{"formula": "C", "sg": "Fd-3m", "xc": "SevenNet-l3i5 (machine-learned potential)", "empirical-model Hv [GPa]": 57.42, "polycrystalline P-wave velocity [km/s]": 16.54, "S-wave velocity of the polycrystalline material [km/s]": 10.42, "ΘD (elastic) [K]": 1912, "experiment": "Knoop hardness 8000 kgf/mm² (diamond, natural), longitudinal speed of sound 18000 m/s (diamond), transverse speed of sound 12.8 km/s (diamond), Debye temperature 2230 K (diamond, limit as T approaches 0 K)"}
{"formula": "GeSe", "sg": "P63/mmc", "xc": "r2SCAN+rVV10", "remark": "doubtful: it includes the strain energy of another functional's geometry", "energy relative to the R3m phase [meV per atom]": 106.9}
{"formula": "PbCr2Nb2O9", "sg": "Cmc21", "xc": "PBE+U", "formation energy from the elements [eV atom⁻¹]": -2.5}
{"formula": "Al2GaAs2Sb", "sg": "P3m1", "xc": "PET-OMat-S (machine-learned potential)", "bulk modulus B [GPa]": 56}
{"formula": "alpha-SnO", "sg": "P4/nmm", "xc": "DFT (LDA)", "second-order elastic constant C33 [GPa]": 49.68, "second-order elastic constant C44 [GPa]": 33.84}
{"formula": "PbH4", "sg": "Cmcm", "case": "with the lattice vectors of SnH4", "xc": "DFT (PBEsol)", "⟨dNN⟩ [Å]": 1.098, "average of the 3 shortest interatomic distances from the Pb site [Å]": 2.649}
{"formula": "Pb2ScTaO6 (lead scandium tantalate)", "sg": "Pmm2", "xc": "DFT (LDA)", "theoretical band gap [eV]": 2.4}
{"formula": "SnSbF", "sg": "P-6m2", "xc": "PET-MAD-S 1.6 (machine-learned potential)", "remark": "doubtful: it includes the strain energy of another functional's geometry", "formation energy from the elements [eV atom⁻¹]": -0.7}
{"formula": "Ti2WZrN4", "sg": "P-3m1", "xc": "DFT (PBEsol)", "density of states within about 0.2 eV of the Fermi energy [states/eV per atom]": 0.543}
{"formula": "Ge3C", "sg": "C2/m", "xc": "PET-OMat-S (machine-learned potential)", "lowest q = 0 optical phonon frequency ν_opt (minus sign if imaginary) [cm^-1]": 99.83}
{"formula": "Na2NF", "sg": "P-6m2", "case": "5 GPa", "xc": "DFT (PBE)", "density of states within about 0.2 eV of the Fermi energy [states/eV per atom]": 0.254}
{"formula": "Ru7Ir3", "sg": "P-6m2", "xc": "DFT (LDA)", "formation energy from the elements [eV atom⁻¹]": 0.0}
{"formula": "PdCuCoSn", "sg": "Pmm2", "xc": "PET-OMat-S (machine-learned potential)", "bulk modulus B [GPa]": 125}
{"formula": "ordered Hg0.375Zn0.625Te", "sg": "P3m1", "xc": "PET-OMat-S (machine-learned potential)", "second-order elastic constant C44 [GPa]": 15.65}
{"formula": "ordered AlIn0.5Ga0.5O3", "sg": "P-6m2", "xc": "DFT (PBE)", "CBM effective mass [m_0]": 0.27}
{"formula": "Ti5HfN6", "sg": "P2/m", "case": "(001) in-plane biaxial strain of -3.6%", "xc": "MS2", "density of states within about 0.4 eV of the Fermi energy [states/eV per atom]": 0.364, "E(ε) − E(0) [meV per atom]": 47.56, "average in-plane normal stress (+ tensile, − compressive) [GPa]": -21.85}
{"formula": "Ta2HfC3", "sg": "Immm", "xc": "DFT (r2SCAN)", "average volume per atom [Å3/atom]": 11}
{"formula": "Ga2Cd3O6", "sg": "R3m", "xc": "MACE-MPA-0 (machine-learned potential)", "second-order elastic constant C44 [GPa]": 17.91}
{"formula": "Ni5PdFeMn", "sg": "P4/mmm", "case": "(100) in-plane biaxial strain of -0.8%", "xc": "DFT (PBEsol)", "theoretical band gap [eV]": 0.0}
{"formula": "ZnCs4Cl6", "sg": "Im-3m", "case": "4.5 GPa", "xc": "PBE0@PBE", "theoretical min. direct gap [eV]": 6.215}
{"formula": "NaBiO2", "sg": "P4mm", "xc": "HSE06@PBE", "remark": "doubtful: the k-points may have missed a band edge, or a crossing of bands", "theoretical band gap [eV]": 2.4}
{"formula": "CaMg2As2", "sg": "P-3m1", "xc": "DFT (PBEsol)", "second-order elastic constant C13 [GPa]": 27.34, "second-order elastic constant C33 [GPa]": 88.01, "second-order elastic constant C44 [GPa]": 42.13, "VRH Poisson's ratio": 0.212, "polycrystalline P-wave velocity [km/s]": 5.490, "S-wave velocity of the polycrystalline material [km/s]": 3.319}
{"formula": "ordered W0.25Mo0.75S2", "sg": "P-6m2", "case": "uniaxially strained by +1.5% along [11-20], zero transverse strain", "xc": "PET-OMAD-S+D3(BJ) (machine-learned potential)", "E(ε) − E(0) [meV per atom]": 2.768, "uniaxial tensile stress (negative in compression) [GPa]": 3.563}
{"formula": "Ta2W3", "sg": "C2/m", "xc": "PET-OMat-S (machine-learned potential)", "remark": "without LO-TO splitting", "ω_max(Γ) [cm^-1]": 189}